| formula | symmetry | case | theory | remark | energy of formation [eV/atom] |
|---|---|---|---|---|---|
| ordered Ba₀.₂₅Sr₀.₂₅Ca₀.₅AuIn | #12 | - | DFT (PBEsol) | - | -0.64 |
| MnNiSTe | #160 | free-standing 2D crystal, 1 layer | DFT (r2SCAN) | doubtful: it includes the strain energy of another functional's geometry | -0.53 |
| HfIrCoIn | #216 | - | DFT (r2SCAN) | doubtful: it includes the strain energy of another functional's geometry | -0.59 |
| Li₆Be₃SiGe₂ | #44 | - | DFT (PBEsol) | - | -0.21 |